Mn3FeNi2Al6 (space group No. 65) by MACE-MPA-0 (machine-learned potential) → polycrystalline shear wave velocity 3.589 km/s, Debye temperature ΘD from the average sound velocity 511.3 K
Li2CS3 (space group P21/m) by rVV10 → polycrystalline shear wave velocity 2.608 km/s, Debye temperature ΘD from the average sound velocity 321.6 K